At the r²SCAN level, Cs₂MgBr₂Cl₂ (I4/mmm, #139) shows a bulk modulus of 18 GPa.
At the r²SCAN level, Ag₇Ga₈MoTe₄S₁₂ (P1, #1) shows a bulk modulus of 57 GPa.
According to r²SCAN, Sc₆Ti₇N₁₂ (R3̄, #148) has a bulk modulus of 236 GPa.
At the r2SCAN+rVV10 level, GdAg₇ZnSn₃Te₄Se₈ (P1, #1) shows a bulk modulus of 34 GPa.
At the r²SCAN level, SrGdO₂F (Pnma, #62) shows a bulk modulus of 92 GPa.
At the r²SCAN level, Ba6SrO7 (R-3) shows a bulk modulus of 77 GPa.
At the PBEsol level, MoSi2-type TaNi₂ shows a bulk modulus of 237 GPa.
At the r2SCAN+rVV10 level, Cs₂CaH₄ (I4/mmm, #139) shows a bulk modulus of 18 GPa.
According to PBEsol, TiVGeSi3 (C2) has a bulk modulus of 160 GPa.
At the r2SCAN+U level, CuPtO₃ (P1̄, #2) shows a bulk modulus of 171 GPa.
At the r2SCAN+rVV10 level, RbBa₂PCl₂ (P3̄m1, #164) shows a bulk modulus of 27 GPa.
At the r²SCAN level, Co₃IrPd₄ (R3̄m, #166) shows a bulk modulus of 204 GPa.
At the r²SCAN level, CsCl-type LaCd (Pm3̄m, #221) shows a bulk modulus of 47 GPa.
At the r²SCAN level, Ni₃Al₂Si (P3̄m1, #164) shows a bulk modulus of 192 GPa.
At the r2SCAN+U level, RbBaBiF₆ (P3, #143) shows a bulk modulus of 50 GPa.
At the r2SCAN+rVV10 level, Zn₂AuRe₂SbO₁₄ (P3̄1c, #163) shows a bulk modulus of 58 GPa.
At the r2SCAN+U level, CaFeTeO₆ (P312, #149) shows a bulk modulus of 106 GPa.
At the r²SCAN level, CaCo₂Si₂ (I4/mmm, #139) shows a bulk modulus of 120 GPa.
At the PBEsol level, Sc₃Cu₅ (P4/mmm, #123) shows a bulk modulus of 110 GPa.
According to r2SCAN+rVV10, LaBeB5 (P4mm) has a bulk modulus of 149 GPa.
At the r²SCAN level, lithium aluminate (Fd3̄m, #227) shows a bulk modulus of 170 GPa.
According to r²SCAN, SrLa₃Al₄O₁₂ (P4/mmm, #123) has a bulk modulus of 201 GPa.
According to r²SCAN, ThRu2P2 (Pnma) has a bulk modulus of 198 GPa.
According to r²SCAN, MgBeAl₂Si₂N₆ (P1, #1) has a bulk modulus of 204 GPa.